Simulation summary

| formula | space group | case | measured | functional | result |
|---|---|---|---|---|---|
| lanthanum gadolinium hydride (LaGdH6) | R-3m | - | - | DFT-PBE | electronic DOS in a window of about ±0.4 eV centered on the Fermi energy 0.127 states/eV per atom; spin polarisation of the electronic states near the Fermi level -81.43 %; maximum site-projected spin moment 6.722 μ_B |
| Sn3S4Se2 | Cm | two-dimensional structure, 2 layers thick | - | PBE+D3(BJ) | cleavage energy E_cl 0.35 J m-2 |
| Fe2Co3Ni3 | P4mm | - | - | DFT-PBEsol | unit cell dimension a 3.487 angstrom; c 6.958 angstrom |
| Zr3TiLi4 | I4mm | - | - | DFT-PBEsol | electronic DOS in a window of about ±0.4 eV centered on the Fermi energy 0.818 states/eV per atom; energy relative to the composition-weighted average of ZrLi and TiLi in their P4/nmm forms 14.21 meV/atom |
| rock-salt ZnO | Fm-3m | (001) slab, slab thickness = 8.5 Å | bulk ZnO (P63mc): band gap = 3.2 eV (bulk) | PW91 | computed E_g^dir 2.305 eV |
| copper thallium selenide (Cu2TlSe2) | I4/mmm | (101) slab, slab thickness = 3.7 Å | - | DFT-PBE | electron work function 5.10 eV |
| lithium tantalum niobium sulfide (Li2TaNbS6) | Pmc21 | Hf at the Ta position (HfTa), sublattice concentration 1/4 | - | DFT (LDA) | computed highest occupied to lowest unoccupied eigenvalue gap 0.000 eV |
| orthorhombic MoGe2 | - | (001) slab, slab thickness = 4.3 Å | - | DFT-PBEsol | electronic DOS in a window of about ±0.2 eV centered on the Fermi energy 0.812 states/eV per atom |